Simulation summary

hydroxylated monoclinic-phase ZrO2(-111) at 4.5 bridging OH per nm², reaction O-H* + Ta(NMe2)5 → O-Ta(NMe2)4* + HNMe2 (first ligand exchange), 1.33 nm² cell
functional: r2SCAN+rVV10
remark: so low a frequency is only rough
lower bound on the transition state's imaginary frequency: 57 cm-1

amorphous SiO2 with a surface OH density of 4.1 nm⁻², reaction O-H* + O-GeBr3* → (O)2GeBr2* + HBr (later ligand exchange; following O-H* + GeBr4 → O-GeBr3* + HBr; the grafted Ge is bonded to one O of the surface), 1.45 nm² cell
functional: r2SCAN+rVV10
remark: one patch of a glass that a learned potential made
lower bound on the transition state's imaginary frequency: 290 cm-1